DFT results

Compound  Space group  Case  Functional  Result
Mg$_{6}$Sn$_{3}$Sr$_{2}$ (10$\bar{1}$0) surface  P$\bar{6}$2m, No. 189  d$_{slab}$ = 22.4 Å  HSE06  near-Fermi-level density of states (DOS, window half-width ≈ 0.2 eV) 0.233 states/eV per atom
Mg2SnSiAs4  I-4  (100) surface, 9.0 Å film  r2SCAN  electron affinity (EA) 3.73 eV
Ti10FeSb5  C2  -  r2SCAN  near-Fermi-level density of states (DOS, window half-width ≈ 0.4 eV) 0.859 states/eV per atom; degree of spin polarisation around E$_{F}$ 3.05 %; largest atomic spin magnetic moment 2.504 Bohr magnetons
ordered Zr$_{0.5}$Ti$_{0.5}$N  I4$_{1}$/amd, No. 141  neutral $\mathrm{V_{N}}$, 32-site supercell  MS-B86bl  near-Fermi-level density of states (DOS, window half-width ≈ 0.4 eV) 0.412 states/eV per atom
ZnAlGaSe2S2  P222  -  PBEsol  average distance between Al and its 4 nearest neighbours 2.344 Å
O$_{6}$SnTa$_{2}$ (110) surface  C2/m, No. 12  d$_{slab}$ = 10.6 Å  HSE06  ionization potential (IP) 7.84 eV
Br$_{6}$Tl$_{2}$Zr  R$\bar{3}$, No. 148  $\mathrm{Hf_{Zr}}$, 1 out of 4  evGW0@r²SCAN  theoretical widest band gap in the vicinity of the Fermi level 4.587 eV; theoretical energy of the lowest unoccupied state relative to the highest occupied state 4.587 eV
La$_{4}$N$_{2}$O (11$\bar{2}$0) surface  R$\bar{3}$m, No. 166  d$_{slab}$ = 5.4 Å  HSE06  work function Φ 2.45 eV